compound, case, theory, remark, result
bare Ru(0001) surface, "bis(hexafluoroacetylacetonato)copper adsorbed on a full inhibitor layer of aniline (bound by aniline → C6H6N* + ½ H2; 1.9 per nm²), less one molecule per cell,, 1.57 nm² cell", transition-state theory on optB88-vdW//r2SCAN+rVV10, not checked against measurements; with estimated vibrations, Arrhenius activation energy for molecular desorption (250 °C) 3.65 eV; log10 of the molecular desorption rate constant in s⁻¹ at 150 °C -22.2; log10 of the molecular desorption rate constant in s⁻¹ at 250 °C -13.9; log10 of the molecular desorption rate constant in s⁻¹ at 350 °C -8.3
amorphous HfO2 with 6.7 OH per nm², "reaction [C6H4N3]* + Hf(NMe2)4 → NMe2* + [C6H4N3]Hf(NMe2)3* (Hf(NMe2)4 = tetrakis(dimethylamido)hafnium) at a full inhibitor layer of benzotriazole (bound by benzotriazole + OH* → C6H4N3* + H2O; 4.2 per nm²), 1.19 nm² cell, gas at 10 Pa", transition-state theory on r2SCAN+rVV10, "not checked against measurements; a product has no bond to the surface, and might desorb; from a constrained structure, not a true saddle; one patch of a glass that a learned potential made; with estimated vibrations", "log10 of the site-normalized net reaction rate in s⁻¹ at 150 °C, with competing channels neglected -28.4; log10 of the site-normalized net reaction rate in s⁻¹ at 250 °C, with competing channels neglected -24.5; log10 of the site-normalized net reaction rate in s⁻¹ at 350 °C, with competing channels neglected -21.8"
bare Cu(111) surface, "reaction SiH3(NSi2H6) → SiH2(NSi2H6)* + H* at a full inhibitor layer of aniline (bound by aniline → C6H6N* + ½ H2; 5.4 per nm²), less one molecule per cell,, 1.48 nm² cell", optB88-vdW//r2SCAN+rVV10, not checked against measurements, reaction energy from the separated reactants to the adsorbed products 0.09 eV
a-SiO2 (4.1 OH/nm²), "reaction O-H* + Ru(tmm)(CO)3 → O-Ru(CO)3(tmm·H)* (Ru(tmm)(CO)3 = tricarbonyl(trimethylenemethane)ruthenium) at a full inhibitor layer of phenylphosphonic acid (bound by PhPO3H2 + OH* → PC6H6O3* + H2O; 3.4 per nm²), 1.45 nm² cell", r2SCAN+rVV10, "not checked against measurements; a surface atom is drawn up, over an unknown barrier; from a constrained structure, not a true saddle; one patch of a glass that a learned potential made; the slab has a lower form", "transition-state energy relative to the separated reactants 4.37 eV; activation barrier from the adsorbed state 4.96 eV; increase in TS energy caused by the inhibitor, relative to the uninhibited surface, each at its best site 4.21 eV"
bare TiN(100) slab, "tricarbonyl(cycloheptatriene)molybdenum adsorbed on a full inhibitor layer of 3-hexyne (bound by hexyne → C6H9* + ½ H2; 2.8 per nm²), less one molecule per cell,, 1.78 nm² cell", transition-state theory on r2SCAN+rVV10, not checked against measurements; its electronic state is in doubt; with estimated vibrations, Arrhenius activation energy for molecular desorption (250 °C) 1.34 eV; log10(A_des / s⁻¹) for molecular desorption at 250 °C 20.2; log10 of the molecular desorption rate constant in s⁻¹ at 150 °C 4.3; log10 of the molecular desorption rate constant in s⁻¹ at 250 °C 7.3; log10 of the molecular desorption rate constant in s⁻¹ at 350 °C 9.4
bare W(110), "tetrakis(tert-butoxo)hafnium adsorbed on a full inhibitor layer of butanethiol (bound by BuSH → C4H9S* + ½ H2; 6.1 per nm²), less one molecule per cell,, 1.48 nm² cell", transition-state theory on rev-vdW-DF2//r2SCAN+rVV10, not checked against measurements; the reference layer relaxed to a lower form; with estimated vibrations, log10 of the molecular desorption rate constant in s⁻¹ at 150 °C 11.8